TlMnScSe3 (Cmcm, no. 63) / r²SCAN+rVV10 / principal component of the electric field gradient at the scandium site: 1.90 ×10²¹ V/m² / asymmetry parameter η of the Sc EFG tensor: 0.12 / size of the Sc NMR quadrupolar coupling CQ: 10.1 MHz / position of the highest-frequency peak in the scandium NQR spectrum: 2.16 MHz